Simulation summary

According to RPBE on r2SCAN geometries, an Au atom occupying an Nb site in amorphous NbN (mean over sites) (remark: not checked against measurements; a learned potential made the glass; some hops differ from the host atom's; only 1 site gave a value; sites were chosen for an easy hop of the host's atom) has an E<sub>bind</sub> to an adjacent Nb vacancy (> 0 for attraction) of -0.01 eV and a relative activation energy for vacancy hopping vs Nb (barrier difference less binding) of -2.03 eV.